- body-centered cubic metallic silver: r2SCAN+D3(BJ) c11 105.2 GPa, c12 114.0 GPa, c44 63.63 GPa
- HfSnS4 (space group P-421m): SevenNet-l3i5 (machine-learned potential) c11 -138.8 GPa, c12 284.8 GPa, c13 58.90 GPa, c33 125.7 GPa, c44 25.35 GPa, highest Gamma-point phonon wavenumber of the calculated cell 380.0 cm^-1
- Al2CS (space group R3m, #160): PET-MAD-S 1.6 (machine-learned potential) c11 192.7 GPa, c12 60.15 GPa, c13 24.05 GPa, c33 288.6 GPa, c44 -15.84 GPa
- beta-tritin tetranitride: PET-OMAD-S (machine-learned potential) c11 152.2 GPa, c12 108.5 GPa, c13 68.73 GPa, c33 238.1 GPa, c44 -14.97 GPa
- Ni (space group Im-3m): r²SCAN c11 159.9 GPa, c12 243.8 GPa, c44 172.7 GPa, maximum atom-resolved spin moment 0.625 Bohr magnetons [measured: Ni (fcc, Fm-3m): ordered moment 0.6 μB (for Ni, 0 K, neutron diffraction)]
- Ca2MgO8P2 (space group R-3m, #166): MACE-MPA-0 (machine-learned potential) c11 174.0 GPa, c12 71.50 GPa, c13 67.58 GPa, c33 240.4 GPa, c44 -3.04 GPa, highest Gamma-point phonon wavenumber of the calculated cell 1130 cm^-1
- ordered NaTa0.5Nb0.5S3 (space group R3, #146): GGA-PBE (remark: doubtful: the cell is unstable against strain in DFT) c11 85.27 GPa, c12 46.34 GPa, c13 31.00 GPa, c33 59.47 GPa, c44 -0.85 GPa
- ScTi2TaO8 (space group I-4): SevenNet-l3i5+D3(BJ) (machine-learned potential) c11 372.1 GPa, c12 166.9 GPa, c13 113.8 GPa, c33 254.6 GPa, c44 -1.83 GPa
- Cu3InO2 (space group R-3m, #166): MACE-MPA-0 (machine-learned potential) c11 59.65 GPa, c12 50.32 GPa, c13 29.90 GPa, c33 43.54 GPa, c44 -4.93 GPa
- Al2NP (space group R-3m): SevenNet-0 (machine-learned potential) c11 89.16 GPa, c12 225.2 GPa, c13 102.7 GPa, c33 339.4 GPa, c44 48.31 GPa
- GaPTa (space group P-62m, #189): PET-OMat-S (machine-learned potential) (remark: doubtful: the cell is unstable against strain in DFT) c11 179.3 GPa, c12 190.4 GPa, c13 103.6 GPa, c33 208.3 GPa, c44 61.20 GPa
- N5Ni4Sc (space group P4/mmm, #123): MACE-MPA-0 (machine-learned potential) c11 117.4 GPa, c12 107.6 GPa, c13 92.15 GPa, c33 207.2 GPa, c44 -213.4 GPa, highest Gamma-point phonon wavenumber of the calculated cell 530.5 cm^-1
- ILiO4 (space group I41/a, #88): PBE+D3(BJ) (remark: doubtful: the cell is unstable against strain in DFT) c11 66.40 GPa, c12 48.29 GPa, c13 27.32 GPa, c33 29.03 GPa, c44 15.39 GPa
- fcc indium metal: SevenNet-0 (machine-learned potential) c11 31.98 GPa, c12 29.36 GPa, c44 -0.27 GPa
- ordered GaP0.5As0.25Sb0.25 (space group R3m, #160): GGA-PBEsol c11 91.67 GPa, c12 80.30 GPa, c13 33.34 GPa, c33 143.3 GPa, c44 36.99 GPa
- GeNa2S4Sr (space group I-42m, #121): GGA-PBEsol (remark: doubtful: the cell is unstable against strain in DFT) c11 66.38 GPa, c12 12.88 GPa, c13 19.03 GPa, c33 60.76 GPa, c44 9.79 GPa
- MgO4Sn3 (space group I4mm, #107): MACE-MPA-0+D3(BJ) (machine-learned potential) c11 158.7 GPa, c12 15.06 GPa, c13 22.52 GPa, c33 28.18 GPa, c44 3.79 GPa
- SnO2 (tin(IV) oxide) (space group P3121, #152): r²SCAN c11 17.05 GPa, c12 13.40 GPa, c13 8.14 GPa, c33 46.05 GPa, c44 2.02 GPa
- InSb (indium monoantimonide): GGA-PBEsol (remark: doubtful) c11 56.35 GPa, c12 35.77 GPa [measured: C11 66.69 GPa (300 K, ultrasound), C12 36.7 GPa (zincblende, 298 K)]
- TiMoC (space group P3m1): GGA-PBEsol (remark: doubtful: the cell is unstable against strain in DFT) c11 422.9 GPa, c12 159.1 GPa, c13 123.7 GPa, c33 415.4 GPa, c44 3.43 GPa
- Pd (space group Im-3m): PET-MAD-S 1.6 (machine-learned potential) c11 157.8 GPa, c12 181.9 GPa, c44 102.2 GPa